DFT results

Task: estimate the HSE06 on r2SCAN geometries result for a Ga atom (neighbours O at 1.82, 1.86, 1.86 and 1.96 Å; nearest metal In at 3.01 Å; 2.01 Å from the defect) at an O vacancy (charge +1; the missing O was bonded to 1 In, 1 Ga and 2 Zn; nearest metals In at 1.7 Å, Ga at 2.0 Å, Zn at 2.3 Å, Zn at 2.6 Å and Ga at 3.5 Å) in amorphous InGaZnO₄ generated with a cooling rate of 3 K/ps (remark: not checked against measurements; a learned potential made the glass; this method's Ga and In couplings were 30 to 70% too small in two measured radicals; the isotropic part lacks core polarization; this form is never the stable one in HSE06).
Answer: Fermi contact term of the ⁶⁹Ga nucleus -29.8 MHz, gallium-69 principal hyperfine value of least magnitude -23.5 MHz, intermediate-magnitude principal value of the ⁶⁹Ga hyperfine tensor -32.7 MHz and gallium-69 principal hyperfine parameter A of largest magnitude -33.2 MHz

Task: estimate the HSE06 on r2SCAN geometries result for a Ga atom (neighbours O at 1.88, 1.89, 1.97 and 2.02 Å; H at 1.68 Å; nearest metal Ga at 2.96 Å; 1.68 Å from the defect) at an O vacancy holding two H (charge +1; as two H on metals; the missing O was bonded to 1 In and 3 Ga; nearest metals Ga at 2.1 Å, Ga at 2.3 Å, In at 2.3 Å, Ga at 2.9 Å and In at 3.6 Å) in amorphous In-Ga oxide (In:Ga = 1:5) (remark: a learned potential made the glass; the structure isn't a minimum in HSE06; this method's Ga and In couplings were 30 to 70% too small in two measured radicals; the isotropic part lacks core polarization; this form is never the stable one in HSE06).
Answer: Fermi contact term of the ⁶⁹Ga nucleus 27.0 MHz, gallium-69 principal hyperfine value of least magnitude 23.0 MHz, intermediate-magnitude principal value of the ⁶⁹Ga hyperfine tensor 24.4 MHz and gallium-69 principal hyperfine parameter A of largest magnitude 33.6 MHz

Q: What does LAK on r2SCAN geometries give for a Ga atom (neighbours O at 1.87, 1.91, 1.96, 1.97 and 1.99 Å; nearest metal Ga at 2.87 Å; 6.83 Å from the defect) at an O vacancy holding two H (charge +1; as one H on metal and a hydroxyl; the missing O was bonded to 3 Ga; nearest metals Ga at 2.0 Å, Ga at 2.2 Å, Ga at 2.6 Å, Ga at 2.7 Å and Ga at 2.9 Å) in amorphous Ga₂O₃ (remark: not checked against measurements; a learned potential made the glass; the isotropic part lacks core polarization; this form is never the stable one in HSE06)?
A: The Fermi contact term of the ⁶⁹Ga nucleus is 78.9 MHz, the gallium-69 principal hyperfine value of least magnitude is 76.5 MHz, the intermediate-magnitude principal value of the ⁶⁹Ga hyperfine tensor is 76.6 MHz and the gallium-69 principal hyperfine parameter A of largest magnitude is 83.5 MHz.

Task: estimate the LAK on r2SCAN geometries result for a Ga atom (neighbours O at 1.84, 1.85, 1.85 and 1.90 Å; nearest metal Ga at 3.03 Å; 4.43 Å from the defect) at an O vacancy (charge +1; the missing O was bonded to 3 Ga; nearest metals Ga at 1.5 Å, Ga at 2.0 Å, Ga at 2.9 Å, Zn at 3.4 Å and Ga at 3.5 Å) in a-GaZnO (Ga:Zn = 2:1) (remark: not checked against measurements; a learned potential made the glass; the isotropic part lacks core polarization; this form is never the stable one in HSE06).
Answer: Fermi contact term of the ⁶⁹Ga nucleus 44.8 MHz, gallium-69 principal hyperfine value of least magnitude 41.1 MHz, intermediate-magnitude principal value of the ⁶⁹Ga hyperfine tensor 41.6 MHz and gallium-69 principal hyperfine parameter A of largest magnitude 51.6 MHz

Q: What does LAK on r2SCAN geometries give for a Ga atom (neighbours O at 1.80, 1.82, 1.84 and 1.88 Å; nearest metal Ga at 3.01 Å; 4.89 Å from the defect) at an O vacancy (charge +1; the missing O was bonded to 3 Ga; nearest metals Ga at 1.8 Å, Ga at 2.1 Å, Ga at 2.6 Å, Ga at 3.1 Å and Ga at 3.1 Å) in amorphous Ga-Zn oxide (Ga:Zn = 5:1) (remark: not checked against measurements; a learned potential made the glass; the isotropic part lacks core polarization; this form is never the stable one in HSE06)?
A: The Fermi contact term of the ⁶⁹Ga nucleus is 20.3 MHz, the gallium-69 principal hyperfine value of least magnitude is 19.0 MHz, the intermediate-magnitude principal value of the ⁶⁹Ga hyperfine tensor is 19.5 MHz and the gallium-69 principal hyperfine parameter A of largest magnitude is 22.4 MHz.

Task: estimate the LAK on r2SCAN geometries result for a Ga atom (neighbours O at 1.83, 1.86 and 1.96 Å; H at 2.20 Å; nearest metal Ga at 3.01 Å; 1.87 Å from the defect) with the most spin in its sphere at an O vacancy holding two H (charge +1; as H2; the missing O was bonded to 3 Ga; nearest metals Ga at 1.9 Å, Ga at 2.4 Å, Ga at 2.8 Å, Ga at 3.0 Å and Ga at 3.2 Å) in amorphous oxide with a metal composition of In:Ga:Zn = 1:4:1 (remark: not checked against measurements; a learned potential made the glass; the isotropic part lacks core polarization; this form is never the stable one in HSE06).
Answer: Fermi contact term of the ⁶⁹Ga nucleus 3621 MHz, gallium-69 principal hyperfine value of least magnitude 3534 MHz, intermediate-magnitude principal value of the ⁶⁹Ga hyperfine tensor 3535 MHz and gallium-69 principal hyperfine parameter A of largest magnitude 3795 MHz

Q: What does LAK on r2SCAN geometries give for a Ga atom (neighbours O at 1.80, 1.82, 1.83 and 1.93 Å; nearest metal Zn at 3.00 Å; 4.48 Å from the defect) at an O vacancy (charge +1; the missing O was bonded to 5 Zn; nearest metals Zn at 2.2 Å, Zn at 2.2 Å, Zn at 2.3 Å, Zn at 2.4 Å and Zn at 2.7 Å) in a-GaZnO (Ga:Zn = 1:5) (remark: not checked against measurements; a learned potential made the glass; it may ionize in a larger cell; the isotropic part lacks core polarization; this form is never the stable one in HSE06)?
A: The Fermi contact term of the ⁶⁹Ga nucleus is 45.2 MHz, the gallium-69 principal hyperfine value of least magnitude is 42.0 MHz, the intermediate-magnitude principal value of the ⁶⁹Ga hyperfine tensor is 42.3 MHz and the gallium-69 principal hyperfine parameter A of largest magnitude is 51.4 MHz.

Task: estimate the LAK on r2SCAN geometries result for a Ga atom (neighbours O at 1.86, 1.87 and 1.93 Å; nearest metal Ga at 3.04 Å; 1.7 Å from the defect) with the most spin in its sphere at an O vacancy (charge +1; the missing O was bonded to 1 In and 2 Ga; nearest metals Ga at 1.7 Å, In at 2.1 Å, Ga at 2.6 Å, Ga at 2.6 Å and Ga at 3.4 Å) in amorphous oxide with a metal composition of In:Ga:Zn = 2:3:1 (remark: not checked against measurements; a learned potential made the glass; the isotropic part lacks core polarization; this form is never the stable one in HSE06).
Answer: Fermi contact term of the ⁶⁹Ga nucleus 2650 MHz, gallium-69 principal hyperfine value of least magnitude 2573 MHz, intermediate-magnitude principal value of the ⁶⁹Ga hyperfine tensor 2576 MHz and gallium-69 principal hyperfine parameter A of largest magnitude 2801 MHz

Q: What does HSE06 on r2SCAN geometries give for a Ga atom (neighbours O at 1.83, 1.86, 1.86 and 1.90 Å; nearest metal Ga at 3.00 Å; 2.71 Å from the defect) at interstitial H (charge 0; as H on metal; nearest metals Zn at 1.7 Å, Ga at 1.9 Å, Ga at 2.7 Å, Zn at 2.9 Å and Ga at 2.9 Å) in a-GaZnO (Ga:Zn = 1:2) (remark: a learned potential made the glass; the structure isn't a minimum in HSE06; this method's Ga and In couplings were 30 to 70% too small in two measured radicals; the isotropic part lacks core polarization; this form is never the stable one in HSE06)?
A: The Fermi contact term of the ⁶⁹Ga nucleus is -24.6 MHz, the gallium-69 principal hyperfine value of least magnitude is -23.8 MHz, the intermediate-magnitude principal value of the ⁶⁹Ga hyperfine tensor is -24.8 MHz and the gallium-69 principal hyperfine parameter A of largest magnitude is -25.4 MHz.

Q: What does LAK on r2SCAN geometries give for a Ga atom (neighbours O at 1.79, 1.80 and 1.89 Å; nearest metal Ga at 2.91 Å; 1.62 Å from the defect) at an O vacancy (charge +1; the missing O was bonded to 2 Ga and 1 Zn; nearest metals Ga at 1.6 Å, Ga at 1.9 Å, Zn at 2.1 Å, Zn at 3.8 Å and Ga at 3.8 Å) in amorphous In-Ga-Zn oxide (In:Ga:Zn = 1:3:2) (remark: not checked against measurements; a learned potential made the glass; the isotropic part lacks core polarization; this form is never the stable one in HSE06)?
A: The Fermi contact term of the ⁶⁹Ga nucleus is 571 MHz, the gallium-69 principal hyperfine value of least magnitude is 522 MHz, the intermediate-magnitude principal value of the ⁶⁹Ga hyperfine tensor is 526 MHz and the gallium-69 principal hyperfine parameter A of largest magnitude is 664 MHz.

Q: What does HSE06 on r2SCAN geometries give for a Ga atom (neighbours O at 1.80, 1.82 and 1.86 Å; nearest metal Ga at 2.83 Å; 1.83 Å from the defect) at an O vacancy (charge +1; the missing O was bonded to 3 Ga; nearest metals Ga at 1.8 Å, Ga at 1.8 Å, Ga at 2.4 Å, Ga at 3.3 Å and Zn at 3.4 Å) in amorphous oxide with a metal composition of In:Ga:Zn = 1:2:1 (remark: not checked against measurements; a learned potential made the glass; this method's Ga and In couplings were 30 to 70% too small in two measured radicals; the isotropic part lacks core polarization; this form is never the stable one in HSE06)?
A: The Fermi contact term of the ⁶⁹Ga nucleus is 490 MHz, the gallium-69 principal hyperfine value of least magnitude is 443 MHz, the intermediate-magnitude principal value of the ⁶⁹Ga hyperfine tensor is 446 MHz and the gallium-69 principal hyperfine parameter A of largest magnitude is 582 MHz.

Q: What does HSE06 on r2SCAN geometries give for a Ga atom (neighbours O at 1.80, 1.87 and 1.87 Å; nearest metal In at 3.04 Å; 1.69 Å from the defect) with the most spin in its sphere at an O vacancy (charge +1; the missing O was bonded to 1 In and 2 Ga; nearest metals Ga at 1.7 Å, In at 2.1 Å, Ga at 2.4 Å, Ga at 2.7 Å and Ga at 3.5 Å) in amorphous In-Ga oxide (In:Ga = 3:1) (remark: not checked against measurements; a learned potential made the glass; this method's Ga and In couplings were 30 to 70% too small in two measured radicals; the isotropic part lacks core polarization; this form is never the stable one in HSE06)?
A: The Fermi contact term of the ⁶⁹Ga nucleus is 1198 MHz, the gallium-69 principal hyperfine value of least magnitude is 1136 MHz, the intermediate-magnitude principal value of the ⁶⁹Ga hyperfine tensor is 1139 MHz and the gallium-69 principal hyperfine parameter A of largest magnitude is 1318 MHz.

Task: estimate the r²SCAN result for a Ga atom (neighbours O at 1.84, 1.85 and 1.87 Å; nearest metal Zn at 2.58 Å; 1.48 Å from the defect) with the most spin in its sphere at an O vacancy (charge +1; the missing O was bonded to 2 Ga and 1 Zn; nearest metals Ga at 1.5 Å, Ga at 2.0 Å, Zn at 2.1 Å, Ga at 3.3 Å and Ga at 3.4 Å) in amorphous Ga-Zn oxide (Ga:Zn = 1:1) (remark: not checked against measurements; a learned potential made the glass; this method's Ga and In couplings were 30 to 70% too small in two measured radicals; the isotropic part lacks core polarization; this form is never the stable one in HSE06).
Answer: Fermi contact term of the ⁶⁹Ga nucleus 1373 MHz, gallium-69 principal hyperfine value of least magnitude 1296 MHz, intermediate-magnitude principal value of the ⁶⁹Ga hyperfine tensor 1300 MHz and gallium-69 principal hyperfine parameter A of largest magnitude 1523 MHz